DFT results

- GaIn2P2As in Cm: optB88-vdW calculated VBM–CBM gap 0.26 eV
- BiLa4Mg4As3O2 in Amm2, cell parameters taken from Mg4La4BiSb3O2: r2SCAN+D3(BJ)-ATM density of states within about 0.4 eV of the Fermi energy 0.460 states/eV per atom
- InPt7 in Fm-3m: DFT (LDA) enthalpy of formation -0.19 eV per atom
- B3 beryllium sulphide, +2% equibiaxial strain in (001), other strain components zero: RS-DDH calculated VBM–CBM gap 4.30 eV [observed: unstrained BeS (F-43m): band gap 5.5 eV]
- Ru5Rh3 in Im-3m: DFT (r2SCAN) density of states within about 0.2 eV of the Fermi energy 1.350 states/eV per atom, spin polarisation near the Fermi level -19.88 %, largest local spin magnetic moment μ_spin 1.478 μ_B
- CoN in P63mc: rSCAN (remark: doubtful: it includes the strain energy of another functional's geometry) enthalpy of formation 0.19 eV per atom
- Pb4CdS5 in I4/mmm, uniaxial ε_[100] = +2%, ε_⊥ = 0: evGW@r2SCAN calculated direct band gap 1.379 eV
- ordered Zr0.5Ti0.5N in C2, -4.5% equibiaxial strain in (010), other strain components zero: hybrid DFT (HSE06) calculated VBM–CBM gap 0.00 eV
- WC-type niobium mononitride in P-6m2, applied [11-20]–[1-100] shear of +4.5%: LAK density of states within about 0.2 eV of the Fermi energy 0.056 states/eV per atom, strain-induced change in total energy 13.80 meV per atom, shear stress τ 8.793 GPa
- In4Fe3 in C2/m, at 16 GPa: SCAN+rVV10 density of states within about 0.4 eV of the Fermi energy 0.545 states/eV per atom, largest local spin magnetic moment μ_spin 2.304 μ_B
- Pd5Ag in C2/m: DFT (r2SCAN) atomic volume 15.3 Å3/atom
- TmIn3 in Pm-3m: DFT (r2SCAN) enthalpy of formation -0.46 eV per atom
- Mn2Li2NiO6 in R3: DFT (PBEsol) largest local spin magnetic moment μ_spin 2.660 μ_B
- GeSiO4 in P-421m: DFT (PBEsol) lowest zone-centre optic mode frequency (negative when imaginary) 185.5 cm-1, ⟨ε_∞⟩ 3.892, long-wavelength refractive index n_∞ averaged over polarisation directions 1.973, birefringence (n_e − n_o) 0.070
- Rb2TlBr3 in Immm: DFT (r2SCAN) Debye temperature from elastic constants 124.0 K
- Sn2Au2Sr in P4/nmm: DFT (r2SCAN) crystallographic density D_x 9.498 g cm⁻³, mean distance to the closest neighbouring atom 2.898 Å, unit-cell edge length a 4.687 Å, lattice constant c 11.44 Å, mean distance between the Sn site and its first-shell neighbors 2.782 Å
- RhPd2Cr in P4/mmm: PET-OMat-S (machine-learned potential) enthalpy of formation -0.03 eV per atom
- GaAlAu10Mg2 in P-4m2: DFT (r2SCAN) (remark: doubtful: it includes the strain energy of another functional's geometry) enthalpy of formation -0.25 eV per atom
- AgCNTe in Pnnm: DFT (PBEsol) electron effective mass m* 0.52 m_e
- TiSc2SrO6 in P4/mmm: GW (G₀W₀@PBEsol) calculated direct band gap 0.995 eV
- CoOsCaC2 in I-4m2: hybrid DFT (HSE06) density of states within about 0.2 eV of the Fermi energy 0.243 states/eV per atom, G_Hill 47.87 GPa, Young's modulus (Voigt–Reuss–Hill average) 128.7 GPa, elastic constant C11 342.6 GPa, elastic constant C12 162.5 GPa, elastic constant C13 39.68 GPa
- MgCdSn4O6 in Pm: DFT (r2SCAN) unit-cell edge length a 5.753 Å, lattice parameter b 3.974 Å, lattice constant c 9.408 Å, crystallographic density D_x 5.462 g cm⁻³, mean distance to the closest neighbouring atom 2.094 Å, interaxial angle β in the conventional cell 90.03 °
- RbInBiH in P3m1: DFT (LDA) elastic constant C33 23.42 GPa, elastic constant C44 15.55 GPa, Poisson's ratio ν_H in the Hill approximation 0.253, polycrystalline P-wave velocity 2.711 km/s, isotropic aggregate V_S 1.560 km/s, Debye temperature from elastic constants 168.6 K
- alpha-titanium, -0.5% (11-20) biaxial strain: DFT (r2SCAN) unit-cell edge length a 2.927 Å, lattice constant c 4.618 Å, crystallographic density D_x 4.618 g cm⁻³, mean distance to the closest neighbouring atom 2.861 Å, shortest Ti–X distance (X in the first shell) 2.861 Å, longest center-to-vertex distance in the Ti coordination polyhedron 2.948 Å [observed: unstrained Ti (P63/mmc): density 4.5 g/cm³ (wire); unstrained Ti (cph, P63/mmc): a = 2.95, c = 4.68 Å]